Nb3Mo2Rh (space group P4/mmm) / rSCAN (remark: doubtful: it includes the strain energy of another functional's geometry) / formation enthalpy -0.23 eV/atom
barium platinum zinc nitride Ba₂PtZnN (space group P4/mmm, no. 123) / PBEsol / bulk modulus 60 GPa
Ti2SiGe3 (space group C2) / vdW-DF3-opt2 (remark: doubtful: it includes the strain energy of another functional's geometry) / formation enthalpy -0.47 eV/atom
beryllium lead zinc telluride Be₂PbZnTe₄ (space group P3m1, no. 156) / PBEsol+U (remark: doubtful) / one-third of the trace of the high-frequency dielectric tensor 9.957 / polarization-averaged long-wavelength refractive index 3.155